Formula	Case	Functional	Remark	Segregation energy from the same sort of site in bulk NiAl (negative if bound) (most stable site) [eV]
interstitial C at the Σ7 (321)[-111] symmetric tilt grain boundary in CsCl-type NiAl	1.09 solute atoms per nm²	r2SCAN meta-GGA	not checked against measurements	-1.83